r2SCAN + defect scattering theory run on osmium monosilicide [Pm-3m], O(i)-V(Si) complex (remark: not checked against measurements; spin-orbit coupling would change it) finished: residual resistivity per atomic percent in the dilute limit = 47.2 μΩ cm per at.%
r2SCAN + defect scattering theory run on OsAl [Pm-3m], N(i)-V(Os) complex (remark: not checked against measurements; spin-orbit coupling would change it) finished: residual resistivity per atomic percent in the dilute limit = 10.9 μΩ cm per at.%
r2SCAN + defect scattering theory run on NiAl [Pm-3m], rearranged defect that began as C on Al's site (remark: not checked against measurements; a host atom left its site as it relaxed) finished: residual resistivity per atomic percent in the dilute limit = 11.4 μΩ cm per at.%
LAK + defect scattering theory run on titanium disilicide [Cmcm], C(i)-V(Ti) complex (remark: not checked against measurements; only metastable, as the same atoms are lower as a pair) finished: isotropic average of the dilute-limit defect resistivity per at.% = 63.9 μΩ cm per at.%